Calculated properties

* LaY2Cu2Al7 (C2/m), neutral Al vacancy (7-fold site), 36-atom cell, from the pure elements: r²SCAN E_f 2.26 eV
* La2InGe2 (P4/mbm), Pb substituting for In, 1 in 6: PBEsol substitution energy E_sub 0.04 eV
* SrPdIn (P6̄2m, no. 189), (101̄0) face, 13.0 Å film: HSE06 WF 2.54 eV
* Ir₃Si (I4/mcm, no. 140), substitutional Ta impurity at the Ir site (13-fold site), 1 in 24: HSE06 N(E) within ~0.4 eV of EF 0.331 states/eV per atom
* Y₄AsSe₃ (Cmmm, no. 65), substitutional I impurity at the Se site (site 1 of 2), 1 in 12: HSE06 (remark: doubtful: it includes the strain energy of another functional's geometry) substitution energy E_sub 2.60 eV
* Pt₂Au, (0001) film, about 14 Å thick ({111} on the underlying cubic axes), with Ni for the outermost Pt: r2SCAN+SOC WF 4.44 eV
* V6Fe7 (R-3m), (10-11) surface, 7.8 Å film: PBEsol (remark: doubtful) N(E) within ~0.2 eV of EF 1.356 states/eV per atom, degree of spin polarisation around EF -1.15 %, maximum local spin moment 2.355 Bohr magnetons
* VW (P4/nmm, no. 129), (001) face, 12.2 Å film: rev-vdW-DF2 WF 4.39 eV
* MgCd₆S₃Te₄ (R3m, no. 160), neutral Cd monovacancy (site 3 of 6), 42-atom cell: PBEsol (remark: doubtful) net spin magnetization integrated over the cell 0.416 Bohr magnetons, maximum local spin moment 0.059 Bohr magnetons
* corundum-type indium oxide (R3̄c, no. 167), (0001) face, 4.9 Å film: HLE17 EA 4.89 eV [lab value: In2O3 (Ia-3): electron affinity = 4.45 eV]
* Ce₄N₂Se₃ (C2/c, no. 15), (110) face, 7.8 Å film: PBEsol surface formation energy 0.92 J m⁻²
* Pd₅Te (Cmmm, no. 65), (100) face, 8.1 Å film: HSE06 (remark: doubtful: it includes the strain energy of another functional's geometry) surface formation energy 1.09 J m⁻²
* PtAl3 (Pnma), (100) surface, 6.8 Å film: PBEsol mean NN distance 2.492 Å, distance between the top and bottom atomic planes of the slab 5.869 Å, shortest interatomic distance d_min 2.483 Å
* V₄AlB₅ (Amm2, no. 38): LDA (remark: doubtful: it includes the strain energy of another functional's geometry) alloy formation enthalpy from the Cmcm parent compounds V₂B₃ and V₂Al₃ 89.05 meV atom⁻¹
* Ba₂PbSrO₄ (Cmmm, no. 65): PBEsol B0 86 GPa
* Ni₅Pd₃B₄ (Cm, no. 8): MACE-MPA-0 (machine-learned potential) (remark: doubtful: the cell and its end members may not have kept one structure) alloy formation enthalpy from the Pnnm parent compounds Pd₂B and Ni₂B 77.90 meV atom⁻¹